First-principles data

At the PBEsol level, Pca2₁ ZrO2 with 6.25% Ga on cation sites, compensated by vacancies on 1.56% of O sites (epitaxially strained to the (001) plane of the polar phase at 0% biaxial strain, in its own lowest-energy orientation, single Zr30Ga2O63 SQS) (remark: not checked against measurements) shows a calculated band gap (counting any defect levels) of 3.6 eV. At the HSE06 on r²SCAN+rVV10 geometries level, wurtzite ZnO alloyed with Ca at 25% of the cation sites ((0001) film, 0% biaxial strain, Zn36Ca12O48 SQS cell, homogeneous polarization switching via the h-BN-like structure) shows a calculated band gap (at the transition state) of 3.5 eV. At the HSE06 on r²SCAN+rVV10 geometries level, a superlattice of alternating (111) layers of perovskite CaTiO3 and CaHfO3 (1/1 cation-plane stacking, zero stress, P21/c symmetry) (remark: not checked against measurements) shows a calculated band gap of 4.7 eV. At the HSE06 on r²SCAN+rVV10 geometries level, antipolar orthorhombic Pbca HfO2 with a gadolinium cation fraction of 6.25% and a compensating oxygen-vacancy concentration of 1.56% of O sites (epitaxially strained to the (001) plane of the polar phase at +3% biaxial strain, in its own lowest-energy orientation, single Hf30Gd2O63 SQS) (remark: not checked against measurements; 4f levels left out) shows a calculated band gap (counting any defect levels) of 5.5 eV. According to HSE06 on r²SCAN+rVV10 geometries, a 5-layer stack of InSe in AbbA BccB AbbA BccB CaaC stacking (registry given bottom first, anions in caps) (remark: not checked against measurements) has a calculated band gap of 1.4 eV. According to LDA, an antiparallel bilayer of WGe2N4 in AbBcBbA BaAcAaB stacking (registry given bottom first, anions in caps) (remark: not checked against measurements) has a calculated band gap of 1.2 eV. According to HSE06 on r²SCAN+rVV10 geometries, Pca2₁ ZrO2 with 6.25% Mg on cation sites, compensated by vacancies on 3.12% of O sites (Zr30Mg2O62 SQS (one configuration), (111) film strained biaxially by 0%, collective polarization reversal with role reversal of polar and spacer layers) has a calculated band gap (at the transition state) of 5.2 eV. According to HSE06 on r²SCAN+rVV10 geometries, rock salt Al0.67Sc0.33N with C on 2.08% of the anion sites and O on 2.08% of the anion sites (fully relaxed, single Al32Sc16CN46O SQS) (remark: this method missed its lab check) has a calculated band gap (counting any defect levels) of 2.4 eV.